First-principles data

1. hexagonal La2O3, F-on-O substitution, charge 0, spin 1/2, on the O site with 6 La at a mean 2.73 Å, about C3v symmetry, nucleus: La with 6 O at 2.33 to 2.79 Å and 1 F at 2.79 Å, 3.73 Å from the atom with the most spin, mean of 3 alike: r²SCAN on HSE06 geometries (remark: hardly checked against measurements for such a metal; this charge is never the stable one; the defect's images may have set the spin's place; the orbital term is left out, and may be large; the isotropic part lacks core polarization) isotropic hyperfine constant a_iso of ¹³⁹La -10.6 MHz, axial component T of the ¹³⁹La A-tensor (A∥ = a_iso + 2T) 2.75 MHz